First-principles data

Task: estimate the B3LYP-D4/C-PCM result for the first transition state in the aqueous cleavage of the B-N bond of B(NH2)(OH)-NHB(NH2)2 (a cluster model of boron nitride) by HF (3 further explicit waters, etchant at 1 mol/L, associative path; at this point: B-F forms).
Answer: B–N distance to the leaving group 1.417 Å, imaginary frequency magnitude 104 cm-1, length of the forming B–F bond 2.265 Å and forming bond–leaving group bond angle 102 degrees